Sr2CaSnO in No. 123 was studied in hybrid DFT (HSE06) (remark: doubtful: the cell and its end members may not have kept one structure), where its energy of mixing from Ca3SnO and Sr3SnO in the Pm-3m structure equals 21.77 meV/atom.